DFT results

rhombohedral Ca₄Ag₂AuBi [No. 166] / LDA (remark: doubtful: it includes the strain energy of another functional's geometry) / mixing enthalpy with respect to R3̄m Ca₄Ag₃Bi and R3̄m Ca₄Au₃Bi -10.32 meV per atom